First-principles data

## amorphous InGaZnO4 (cooled at 270 K/ps), 20 non-hydroxyl O atoms (those within 4 Å of the defect) at an O vacancy holding two H (charge +2; as one H on metal and a hydroxyl; the missing O was bonded to 1 In, 1 Ga and 2 Zn; nearest metals Ga at 1.8 Å, In at 2.1 Å, Zn at 2.4 Å, Zn at 2.5 Å and In at 3.5 Å)
r2SCAN results
remark: not checked against measurements; a learned potential made the glass; without the cell's charged background, about 0.2 eV higher per unit of positive charge
initial-state ⟨E_B(defect) − E_B(no defect)⟩ for the O 1s level of the same atoms: 0.20 eV